Calculated properties

Task: estimate the r²SCAN result for YCoAl (P-62m, #189).
Answer: EFG tensor eigenvalue Vzz for Y 2.71 ×10²¹ V/m², asymmetry parameter η of the Y EFG tensor 0.58, EFG tensor eigenvalue Vzz for Al 0.94 ×10²¹ V/m², asymmetry parameter η of the Al EFG tensor 0.05, Al quadrupolar coupling constant CQ (absolute value) 3.33 MHz and highest nuclear quadrupole resonance frequency of aluminum 0.997 MHz

Task: estimate the r²SCAN result for Y2Pd5Au (I4/mmm, #139).
Answer: EFG tensor eigenvalue Vzz for Y -0.57 ×10²¹ V/m² and asymmetry parameter η of the Y EFG tensor 0.25

Task: estimate the r²SCAN result for Zn2P2S7 (C2, #5).
Answer: EFG tensor eigenvalue Vzz for Zn -2.60 ×10²¹ V/m², asymmetry parameter η of the Zn EFG tensor 0.93, Zn quadrupolar coupling constant CQ (absolute value) 7.67 MHz, highest nuclear quadrupole resonance frequency of zinc 2.05 MHz, EFG tensor eigenvalue Vzz for P -3.08 ×10²¹ V/m² and asymmetry parameter η of the P EFG tensor 0.81

Task: estimate the r²SCAN result for palladium(II) oxychloride (Pd2OCl2) (I41/amd, #141).
Answer: EFG tensor eigenvalue Vzz for O -0.159 ×10²¹ V/m², asymmetry parameter η of the O EFG tensor 0.00, O quadrupolar coupling constant CQ (absolute value) 0.099 MHz, highest nuclear quadrupole resonance frequency of oxygen 0.030 MHz, EFG tensor eigenvalue Vzz for Cl -18.0 ×10²¹ V/m² and asymmetry parameter η of the Cl EFG tensor 0.01

Task: estimate the r²SCAN result for La2Pd6Si (Immm).
Answer: EFG tensor eigenvalue Vzz for La 0.74 ×10²¹ V/m², asymmetry parameter η of the La EFG tensor 0.64, La quadrupolar coupling constant CQ (absolute value) 3.69 MHz, highest nuclear quadrupole resonance frequency of lanthanum 0.756 MHz, EFG tensor eigenvalue Vzz for Si 0.95 ×10²¹ V/m² and asymmetry parameter η of the Si EFG tensor 0.15

Q: What does r2SCAN+U give for KCu2H3Se2O10 (C2/m, #12)?
A: The EFG tensor eigenvalue Vzz for K is -0.90 ×10²¹ V/m², the asymmetry parameter η of the K EFG tensor is 0.33, the K quadrupolar coupling constant CQ (absolute value) is 1.31 MHz, the highest nuclear quadrupole resonance frequency of potassium is 0.667 MHz, the EFG tensor eigenvalue Vzz for Cu is -20.5 ×10²¹ V/m² and the asymmetry parameter η of the Cu EFG tensor is 0.20.

Q: What does r2SCAN+rVV10 give for SrCa2BiN (P4/mmm, #123)?
A: The EFG tensor eigenvalue Vzz for N is -0.89 ×10²¹ V/m², the asymmetry parameter η of the N EFG tensor is 0.00, the N quadrupolar coupling constant CQ (absolute value) is 0.438 MHz and the highest nuclear quadrupole resonance frequency of nitrogen is 0.328 MHz.

Task: estimate the r2SCAN+U result for Ag2Ni2SbO6 (C2/m, #12).
Answer: EFG tensor eigenvalue Vzz for Sb -11.3 ×10²¹ V/m², asymmetry parameter η of the Sb EFG tensor 0.56, Sb quadrupolar coupling constant CQ (absolute value) 149 MHz and highest nuclear quadrupole resonance frequency of antimony 42.4 MHz

Q: What does r²SCAN give for ZrPtCu4 (F-43m)?
A: The EFG tensor eigenvalue Vzz for Zr is 0.00 ×10²¹ V/m², the EFG tensor eigenvalue Vzz for Pt is 0.00 ×10²¹ V/m², the EFG tensor eigenvalue Vzz for Cu is -2.15 ×10²¹ V/m², the asymmetry parameter η of the Cu EFG tensor is 0.00, the Cu quadrupolar coupling constant CQ (absolute value) is 11.4 MHz and the highest nuclear quadrupole resonance frequency of copper is 5.71 MHz.

Task: estimate the r²SCAN result for Ca2Ir5Ga4 (Fmmm, #69).
Answer: EFG tensor eigenvalue Vzz for Ca -1.43 ×10²¹ V/m², asymmetry parameter η of the Ca EFG tensor 0.50, Ca quadrupolar coupling constant CQ (absolute value) 1.42 MHz, highest nuclear quadrupole resonance frequency of calcium 0.295 MHz, EFG tensor eigenvalue Vzz for Ga -11.7 ×10²¹ V/m² and asymmetry parameter η of the Ga EFG tensor 0.68

Q: What does r2SCAN+rVV10 give for C16H13ClO2 (P21, #4)?
A: The EFG tensor eigenvalue Vzz for Cl is 34.8 ×10²¹ V/m², the asymmetry parameter η of the Cl EFG tensor is 0.12, the Cl quadrupolar coupling constant CQ (absolute value) is 68.7 MHz and the highest nuclear quadrupole resonance frequency of chlorine is 34.5 MHz.

Task: estimate the r²SCAN result for In7GaO12 (C2/c, #15).
Answer: EFG tensor eigenvalue Vzz for Ga 3.42 ×10²¹ V/m², asymmetry parameter η of the Ga EFG tensor 0.59, Ga quadrupolar coupling constant CQ (absolute value) 14.1 MHz and highest nuclear quadrupole resonance frequency of gallium 7.46 MHz

Q: What does r²SCAN give for Ca2Ag9Sn (R-3m)?
A: The EFG tensor eigenvalue Vzz for Ca is -0.01 ×10²¹ V/m², the EFG tensor eigenvalue Vzz for Sn is -8.57 ×10²¹ V/m² and the asymmetry parameter η of the Sn EFG tensor is 0.00.

Task: estimate the r2SCAN+rVV10 result for Ca2Sn2Bi (P4/mbm, #127).
Answer: EFG tensor eigenvalue Vzz for Ca 1.93 ×10²¹ V/m², asymmetry parameter η of the Ca EFG tensor 0.71, Ca quadrupolar coupling constant CQ (absolute value) 1.90 MHz, highest nuclear quadrupole resonance frequency of calcium 0.386 MHz, EFG tensor eigenvalue Vzz for Sn -16.5 ×10²¹ V/m² and asymmetry parameter η of the Sn EFG tensor 0.11

Task: estimate the r²SCAN result for VW2Cr (P4/mmm).
Answer: EFG tensor eigenvalue Vzz for Cr -1.13 ×10²¹ V/m², asymmetry parameter η of the Cr EFG tensor 0.00, Cr quadrupolar coupling constant CQ (absolute value) 4.10 MHz and highest nuclear quadrupole resonance frequency of chromium 2.05 MHz

Task: estimate the r2SCAN+rVV10 result for defect chalcopyrite HgIn2Te4 (I-4).
Answer: EFG tensor eigenvalue Vzz for Te -22.0 ×10²¹ V/m² and asymmetry parameter η of the Te EFG tensor 0.42

Task: estimate the r²SCAN result for ZrRh4Zn2Al (P4/mmm, #123).
Answer: EFG tensor eigenvalue Vzz for Al 0.10 ×10²¹ V/m², asymmetry parameter η of the Al EFG tensor 0.00, Al quadrupolar coupling constant CQ (absolute value) 0.368 MHz and highest nuclear quadrupole resonance frequency of aluminum 0.110 MHz

Task: estimate the r²SCAN result for Pd3Bi (I4/mmm, #139).
Answer: EFG tensor eigenvalue Vzz for Bi -4.10 ×10²¹ V/m², asymmetry parameter η of the Bi EFG tensor 0.00, Bi quadrupolar coupling constant CQ (absolute value) 41.8 MHz and highest nuclear quadrupole resonance frequency of bismuth 6.97 MHz

Q: What does r²SCAN give for SnP2 (Pa-3)?
A: The EFG tensor eigenvalue Vzz for Sn is 0.00 ×10²¹ V/m², the EFG tensor eigenvalue Vzz for P is 3.78 ×10²¹ V/m² and the asymmetry parameter η of the P EFG tensor is 0.00.

Q: What does r²SCAN give for LaOTeS2 (P4/nmm)?
A: The EFG tensor eigenvalue Vzz for La is 9.01 ×10²¹ V/m², the asymmetry parameter η of the La EFG tensor is 0.00, the La quadrupolar coupling constant CQ (absolute value) is 44.9 MHz, the highest nuclear quadrupole resonance frequency of lanthanum is 9.62 MHz, the EFG tensor eigenvalue Vzz for O is 0.98 ×10²¹ V/m² and the asymmetry parameter η of the O EFG tensor is 0.00.

Q: What does r2SCAN+rVV10 give for CsHgCl2 (I4/mmm, #139)?
A: The EFG tensor eigenvalue Vzz for Cs is -4.20 ×10²¹ V/m², the asymmetry parameter η of the Cs EFG tensor is 0.65, the Cs quadrupolar coupling constant CQ (absolute value) is 0.349 MHz, the highest nuclear quadrupole resonance frequency of cesium is 0.071 MHz, the EFG tensor eigenvalue Vzz for Cl is 12.3 ×10²¹ V/m² and the asymmetry parameter η of the Cl EFG tensor is 0.14.

Task: estimate the r²SCAN result for Sr3Mo2N6 (Imm2, #44).
Answer: EFG tensor eigenvalue Vzz for Mo -13.4 ×10²¹ V/m², asymmetry parameter η of the Mo EFG tensor 0.96, Mo quadrupolar coupling constant CQ (absolute value) 7.11 MHz and highest nuclear quadrupole resonance frequency of molybdenum 1.89 MHz

Task: estimate the r²SCAN result for TiTaMo (C2/m, #12).
Answer: EFG tensor eigenvalue Vzz for Ti 1.22 ×10²¹ V/m², asymmetry parameter η of the Ti EFG tensor 0.04, Ti quadrupolar coupling constant CQ (absolute value) 7.28 MHz, highest nuclear quadrupole resonance frequency of titanium 1.56 MHz, EFG tensor eigenvalue Vzz for Ta -1.55 ×10²¹ V/m² and asymmetry parameter η of the Ta EFG tensor 0.37

Task: estimate the r²SCAN result for Na4HfO4 (P-1, #2).
Answer: EFG tensor eigenvalue Vzz for Hf -16.5 ×10²¹ V/m², asymmetry parameter η of the Hf EFG tensor 0.28, Hf quadrupolar coupling constant CQ (absolute value) 1342 MHz and highest nuclear quadrupole resonance frequency of hafnium 285 MHz